Computed values

At the r2SCAN level, Ba12Ag5In (Immm) shows a magnetic moment of 0.0 Bohr magnetons per atom.

According to r²SCAN+U, NaCaMgFeSi4O12 (C2) has a magnetic moment of 0.0 Bohr magnetons per atom.

At the r²SCAN+U level, MgV2O4 (Cm) shows a magnetic moment of 0.0 Bohr magnetons per atom.

According to r²SCAN+rVV10, C22H32CoN2O10 (P1) has a magnetic moment of 0.0 Bohr magnetons per atom.